{"formula": "Bi3YLa3Sb", "sg": "Amm2, No. 38", "xc": "HSE06", "calculated E_gap [eV]": 0.00}
{"formula": "Ni6CoPt", "sg": "P-6m2", "xc": "HSE12s", "remark": "doubtful: the cell isn't fully relaxed", "calculated E_gap [eV]": 0.00}
{"formula": "V2Ti3N4", "sg": "C2/m, No. 12", "case": "(001) face, film thickness 18.6 Å", "xc": "LDA", "remark": "doubtful: it includes the strain energy of another functional's geometry", "surface formation energy [J m-2]": 2.81}
{"formula": "Ni3CoCa2As4", "sg": "C222, No. 21", "xc": "r2SCAN+rVV10", "density of states within about 0.4 eV of the Fermi energy [states/eV per atom]": 0.465, "spin polarization near EF [%]": -8.38, "highest spin magnetic moment among all atomic sites [Bohr magnetons]": 1.505}